{"compound": "pyrite-type nickel disulfide", "space_group": "Pa3̄, cubic", "system": "(001) face, 5.5 Å thin film", "method": "GGA-PBEsol", "calculated band gap [eV]": 0.0, "measured": "bulk NiS2 (pyrite, Pa-3): band gap 0.3 eV"}
{"compound": "Zn₂CdMg₃O₆", "space_group": "Cm, monoclinic", "system": "v_Zn⁰ defect (site 1 of 2), supercell of 36 atoms", "method": "GGA-PBE", "calculated largest energy gap near the Fermi level [eV]": 1.477, "calculated E_gap (HOMO-LUMO) [eV]": 0.052}
{"compound": "rhombohedral lanthanum oxyfluoride", "system": "(0001) face, 13.4 Å thin film", "method": "r2SCAN+rVV10", "calculated smallest direct gap [eV]": 4.452}
{"compound": "CoPdNi", "space_group": "P3m1", "method": "r2SCAN+rVV10", "D(E) averaged from about 0.4 eV below to about 0.4 eV above EF [states/eV per atom]": 1.003, "electron spin polarization in an energy window around EF [%]": -69.99, "maximum local spin moment [μB]": 2.086}
{"compound": "BaTa₂O₆ (barium metatantalate)", "space_group": "Pbam, orthorhombic", "system": "(100) face, 6.1 Å thin film", "method": "GGA-PBEsol", "electron affinity (EA) [eV]": 2.9}
{"compound": "SnNbVS6", "space_group": "Cm", "system": "sheet, 1 layer", "method": "r²SCAN", "D(E) averaged from about 0.2 eV below to about 0.2 eV above EF [states/eV per atom]": 0.217, "electron spin polarization in an energy window around EF [%]": 30.20, "maximum local spin moment [μB]": 1.323}
{"compound": "Ti₃Mg₂O₈", "space_group": "P6₃mc, hexagonal", "system": "Bi_Mg defect (4-fold site), 1 of 4 replaced", "method": "LDA", "remark": "doubtful: the moment doesn't fit the electron count, so bands are partly filled on this k-mesh", "total spin magnetic moment of the cell [μB]": 0.840, "maximum local spin moment [μB]": 0.169}
{"compound": "B20 PtAl", "space_group": "P2₁3, cubic", "system": "(001) face, 4.9 Å thin film", "method": "r²SCAN", "D(E) averaged from about 0.2 eV below to about 0.2 eV above EF [states/eV per atom]": 0.350}
{"compound": "WMo3", "space_group": "R-3m", "system": "neutral Mo-on-W antisite, 32-atom cell", "method": "GGA-PBE", "D(E) averaged from about 0.4 eV below to about 0.4 eV above EF [states/eV per atom]": 0.602}
{"compound": "SnSSe", "space_group": "Cm, monoclinic", "system": "ultrathin sheet, number of layers: 1", "method": "PBE+D3(BJ)", "energy of cleavage [J/m²]": 0.3}
{"compound": "MoSeTe", "space_group": "P-3m1", "system": "sheet, 3 layers", "method": "PBE+D3(BJ)", "mean nearest-neighbour distance [angstrom]": 2.598, "geometric thickness (center to center of the outermost atoms) [angstrom]": 16.77, "average interlayer distance d [angstrom]": 6.633}
{"compound": "9R-zinc sulfide", "space_group": "R3m, rhombohedral", "system": "(112̄0) face, 7.7 Å thin film", "method": "LDA", "surface energy per unit area [J/m²]": 0.6}
{"compound": "Heusler TiRu2Al", "space_group": "Fm-3m", "system": "(110) surface, 17.0 Å film", "method": "GGA-PBEsol", "workfunction [eV]": 4.7}
{"compound": "In2GaAl3Te6", "system": "sheet", "method": "revPBE", "remark": "doubtful", "electron affinity (EA) [eV]": 3.4}
{"compound": "Pb5Se3Te2", "space_group": "C2/m", "system": "(100) surface, 12.7 Å film", "method": "LDA", "calculated smallest direct gap [eV]": 0.908}
{"compound": "NiCo₂Fe₃", "space_group": "P4/mmm, tetragonal", "method": "LDA", "unit-cell edge length a [angstrom]": 2.810, "unit-cell parameter c [angstrom]": 8.033}